Simulation summary

r2SCAN on HSE06 geometries run on α-GaN, Ni_Ga, charge 0, spin 3/2, about C3v symmetry, nucleus: Ga with 4 N at 1.94 to 1.95 Å, 3.18 Å from the atom with the most spin, mean of 6 alike (remark: the isotropic part lacks core polarization; in a test radical the isotropic part was over 25% off the all-electron value) finished: Fermi contact term for ⁶⁹Ga = -4.09 MHz, anisotropic part (A∥ − a_iso)/2 of the ⁶⁹Ga hyperfine interaction = 0.92 MHz